Compound; System; Theory; Remark; Result
gas-phase reaction La(vinyl)3 → LaH(vinyl)2 + C2H2; -; CCSD(T)//PBE0-D3(BJ); not checked against measurements; reaction enthalpy at 298 K 186.1 kJ mol⁻¹
the gas-phase reaction Ta(OMe)5 + H2S → Ta(OMe)4(SH) + MeOH; -; r2SCAN-D4//PBE0-D3(BJ); not checked against measurements; reaction enthalpy at 298 K 19.7 kJ mol⁻¹
the gas-phase reaction Hf(MeCp)2(CH3)2 + cyclo[OSiH2OSiH2OSiH2] → Hf(OSiH2OSiH2OSiH2CH3)(MeCp)2(CH3); "second reactant: a molecular model of a siloxane ring of three Si; surface modeled: silica"; PW6B95-D3(BJ)//ωB97X-D3(BJ); not checked against measurements; enthalpy of reaction at 298 K -115.7 kJ mol⁻¹
reaction Ir(acac) + SiH2Cl2 → Ir(SiH2Cl)(acac)Cl in the gas phase; acac: acetylacetonate; PW6B95-D3(BJ)//ωB97X-D3(BJ); the same calculation in ωB97M-V missed its lab check on transition metals' reaction enthalpies; enthalpy of reaction at 298 K -241.4 kJ mol⁻¹
the gas-phase reaction GaH2(OtBu) → GaH + tBuOH; -; ωB97M(2)//PBE0-D3(BJ); not checked against measurements; reaction enthalpy at 298 K 130.9 kJ mol⁻¹
the gas-phase reaction SiI2(CH3)2 → SiI2CH2 + CH4; -; ωB97M-V//PBE0-D3(BJ); not checked against measurements; reaction enthalpy at 298 K 242.3 kJ mol⁻¹
gas-phase oxidative addition MoCp(CO)(NO) + HI → MoHCpI(CO)(NO); -; PBE0-D3(BJ)//ωB97X-D3(BJ) (ωB97X-V for some structures); the same calculation in ωB97M-V missed its lab check on transition metals' reaction enthalpies; enthalpy of reaction at 298 K -195.9 kJ mol⁻¹
gas-phase reaction SiCl3OCH(CH2N(CH3)2)(CH3) → CH3CHCHN(CH3)CH3 + SiCl3OH; -; r2SCAN-D4//PBE0-D3(BJ); not checked against measurements; reaction enthalpy at 298 K 44.2 kJ mol⁻¹